First-principles data

AgMgF5 (C2/c, #15) by r2SCANh -> average volume per atom 13.3 A^3/atom
ordered Ga0.2Al0.8 (I4/mmm, #139) by r²SCAN -> degree of current spin polarization (negative when minority-spin dominated) 0.00 %, lowest intraband plasma frequency over all polarization directions 11.40 eV, largest principal plasma frequency 11.54 eV, bulk resistivity times mean free path, ρ_0λ 6.0 10⁻¹⁶ Ω m², product of bulk resistivity and mean free path along the most favourable axis 5.9 10⁻¹⁶ Ω m², resistivity–mean free path product along the least favorable axis 6.1 10⁻¹⁶ Ω m²
NaSrCrMoO6 (F-43m) by a learned potential, on a structure that the potential relaxed and DFT didn't -> equilibrium volume V_0 from ML force field relaxation only (no DFT relaxation) 11.39 A^3/atom, MLIP formation energy (MLIP-relaxed structure, no DFT relaxation) -2.446 eV atom⁻¹, ΔE_MLIP vs. competing phases (MLIP-relaxed, not DFT-relaxed) 84 meV/atom
KMo2O4 (P-1, #2), temperature: 900, bands: hse06, carriers: electrons, doping: 19 by strained cells' stresses (r2SCAN) -> longitudinal elastic modulus (AMSET input) 134 GPa
HfTaC2 (R-3m, #166) by GGA-PBEsol -> average volume per atom 11.5 A^3/atom
CuTa3O8 (P21/c, #14) by r2SCANh -> net spin moment 0.00 Bohr magnetons per atom
Lu3CdO (Pm-3m, #221) by r²SCAN -> E_f -1.37 eV atom⁻¹
Ni7GeO12 (C2, #5) by r2SCAN+DMFT at 600 K with no U on the anions -> photon energy at which an insulator's DMFT absorption coefficient reaches 5 μm⁻¹ 0.7 eV, solar-weighted absorptance of a 200 nm layer from dynamical mean-field theory 94 %, α_DMFT(λ = 633 nm) 20.7 per μm, 633 nm optical reflectivity within DMFT 26 %
A15 W3Si(310) surface by r²SCAN -> specific surface energy 2.99 J m-2
Mg4CuAg3Sb4 (Cc, #9) by r²SCAN -> computed band-gap energy 0.16 eV
La4Ni2ZrTiO12 (P-1, #2) by r2SCAN+U -> theoretical density 6.56 g/cc, E_compound − E_competing phases 19 meV/atom
K2Na2BeP2 (R-3m, #166) by r²SCAN -> average volume per atom 27.6 A^3/atom